First-principles data

When the tetragonal TiAl(001)/cubic GaP(100) interface, fit 2 is calculated with r²SCAN+rVV10, the d_min (film–substrate) is 2.44 Å and the interfacial dipole shift is -1.54 eV.
When the CsCl-type TmTl(100)/rhombohedral SnSb2Te4(0001) interface, fit 2 is calculated with r²SCAN+rVV10, the d_min (film–substrate) is 2.91 Å and the interfacial dipole shift is -1.18 eV.